## CoHfSi2(001) in Cmcm, #63, 7.8 Å thick film
AM05 results
work function: 4.17 eV

## AgAu(001) in Pmma, #51, 5.0 Å thick film
r2SCAN+rVV10+SOC results
work function: 5.03 eV

## HfPtSe3Te in Cm, sheet, 2 layers
DFT (LDA) results
remark: doubtful
work function: 4.97 eV

## Au5Cu4Ge in P4/mmm, (110) surface, 6.6 Å film
BEEF-vdW results
work function: 5.09 eV